monoclinic Ag4Pb2HfSnSe8 (C2) by GGA-PBEsol (remark: doubtful: it includes the strain energy of another functional's geometry) -> enthalpy of mixing ΔH_mix from the I-4 end members Ag2PbSnSe4 and Ag2PbHfSe4 -1.830 meV/atom